Simulation summary

| Formula | Case | Functional | Result |
|---|---|---|---|
| the second transition state in the aqueous cleavage of the Ge-O bond of Ge(OH)3-OSiH3 (a cluster model of SiGe's oxide) by oxalic acid | 3 further explicit waters, etchant at 1 mol/L, associative path; at this point: H transfer | ωB97M-V/SMD//B3LYP-D4 | Ge-O Wiberg bond order (bond to the leaving group) 0.64; intrinsic atomic orbital charge on the central Ge 1.73 e; intrinsic atomic orbital charge on the leaving O -1.01 e |
| first transition state for cleavage of the Ge–O bond in the GeO2 cluster model Ge(OGeH3)2(OH)-OGeH3 by HF2⁻ in aqueous solution | 3 further explicit waters, etchant at 1 mol/L, associative path; at this point: Ge-F forms | ωB97M-V/SMD//B3LYP-D4 | Ge-O Wiberg bond order (bond to the leaving group) 0.79; intrinsic atomic orbital charge on the central Ge 1.72 e; intrinsic atomic orbital charge on the leaving O -0.93 e; Ge-F Wiberg bond order (forming bond) 0.13 |
| third transition state in the aqueous cleavage of the Ge-O bond of Ge(OH)2F-OSiH3 (a cluster model of SiGe's oxide) by OH⁻ | 3 further explicit waters, etchant at 1 mol/L, associative path; at this point: 2 H transfers | ωB97M-V/SMD//B3LYP-D4 | Ge-O Wiberg bond order (bond to the leaving group) 0.68; intrinsic atomic orbital charge on the central Ge 1.76 e; intrinsic atomic orbital charge on the leaving O -0.99 e |